Simulation summary

[DFT-PBEsol] Hf₄Sb₂AsP, (112̄0) thin film, about 8 Å thick: density of states within about 0.2 eV of the Fermi level = 0.639 states/eV per atom
[DFT-r2SCAN] rock-salt InSe (space group Fm3̄m, no. 225), scandium substitutional on indium, 3.7% Sc (remark: doubtful: the k-mesh, or the interpolation on it, may be too coarse): density of states within about 0.4 eV of the Fermi level = 0.361 states/eV per atom